DFT results

* NbWO4 [F222]: r²SCAN (remark: doubtful: it includes the strain energy of another functional's geometry) formation energy referenced to the I41/amd phases of NbO2 and WO2 -7.067 meV atom⁻¹